reaction Ru(CH2CHCHCH2)(PhEt)(g) + 13 O2(g) → Ru(s) + 12 CO2(g) + 6 H2(g) + 2 H2O(g), PhEt: ethylbenzene
functional: rev-vdW-DF2
remark: this method missed its lab check, putting depositions too far uphill
ΔE$_{el}$ for the reaction: -52.34 eV
free energy change of the reaction at 200 °C, 1 bar of each gas: -56.29 eV
free energy change of the reaction at 300 °C, 1 bar of each gas: -56.97 eV
free energy change of the reaction at 400 °C, 1 bar of each gas: -57.66 eV

monoclinic Hf$_{0.5}$Zr$_{0.5}$O$_{2}$ (P21/c) alloyed with Al and Ta at 6.25% and 6.25% of the metal sites, respectively, clamped to the polar phase's (001) plane at 0% biaxial strain, in its own lowest orientation, one quasi-random Hf14Zr14Al2Ta2O64 cell
functional: r2SCAN+rVV10
density (ρ): 7.963 g/cm³
effective polar optical phonon frequency: 342 cm⁻¹